strained cells' stresses (r2SCAN) run on Sc2Se2S (C2/m, #12) finished: P-wave modulus (AMSET input) = 107 GPa
strained cells' stresses (r2SCAN+rVV10) run on CuNiSbS3 (P212121), temperature: 600, carriers: electrons, doping: 19 finished: P-wave modulus (AMSET input) = 99 GPa